Simulation summary

Calculations on TiTaSe$_4$ (P-1, triclinic) with LDA yield a density of states within about 0.4 eV of the Fermi energy of 0.509 states/eV per atom.
With r²SCAN+rVV10, we obtain for a neutral vacancy on the Mo sublattice ($\mathrm{v_{Mo}}$) (next to 6 S) in ordered MoVS$_{2.5}$Te$_{1.5}$ (P3m1, trigonal) (36-atom simulation cell) a density of states within about 0.4 eV of the Fermi energy of 0.384 states/eV per atom, a spin polarization near the Fermi level of 0.30 %, a total magnetic moment per cell of 6.096 μB and a largest atomic spin magnetic moment of 1.145 μB.
With r²SCAN+SOC, we obtain for Mg$_3$RuZn$_8$ (P3m1, trigonal) a density of states within about 0.4 eV of the Fermi energy of 0.234 states/eV per atom.
With rev-vdW-DF2, we obtain for Hf2ZrSe2Te4 (P3m1) a density of states within about 0.4 eV of the Fermi energy of 0.220 states/eV per atom.
Calculations on a Hg dopant on a Zn site ($\mathrm{Hg_{Zn}}$) in ScHf$_2$Rh$_4$Zn (R-3m, rhombohedral) (site fraction 1/4) with HSE06 yield a density of states within about 0.4 eV of the Fermi energy of 0.423 states/eV per atom.
With PBEsol, we obtain for delafossite PtCoO$_2$ (remark: doubtful) a density of states within about 0.4 eV of the Fermi energy of 0.268 states/eV per atom.
Calculations on a neutral Al-on-Ga antisite ($\mathrm{Al_{Ga}}$) in GaAl$_5$ (P-3m1, trigonal) (24-atom simulation cell) with PBEsol yield a density of states within about 0.4 eV of the Fermi energy of 0.416 states/eV per atom.
Calculations on C substituting for S (site 2 of 2) in Y6SbP2S3 (P-1) (1 in 9) with HSE06 yield a density of states within about 0.4 eV of the Fermi energy of 0.239 states/eV per atom.
With LDA, we obtain for a Pb dopant on an In site ($\mathrm{Pb_{In}}$) (site 2 of 3) in CoIn$_6$ (P4/mmm, tetragonal) (site fraction 1/24) a density of states within about 0.4 eV of the Fermi energy of 0.637 states/eV per atom.
With r²SCAN+SOC, we obtain for a Pd dopant on a Hf site ($\mathrm{Pd_{Hf}}$) (15-fold site) in Hf$_5$Si$_3$ (P-31m, trigonal) (site fraction 1/30) a density of states within about 0.4 eV of the Fermi energy of 0.481 states/eV per atom.
With optB88-vdW, we obtain for an Ag dopant on a Ni site ($\mathrm{Ag_{Ni}}$) in Zr$_2$Ir$_2$CoNiAl$_2$ (P-4m2, tetragonal) (site fraction 1/4) a density of states within about 0.4 eV of the Fermi energy of 0.578 states/eV per atom, a spin polarization near the Fermi level of 9.48 % and a largest atomic spin magnetic moment of 1.049 μB.
With HSE03, we obtain for Ru$_6$NiAl$_7$ (R-3, rhombohedral) a density of states within about 0.4 eV of the Fermi energy of 0.410 states/eV per atom.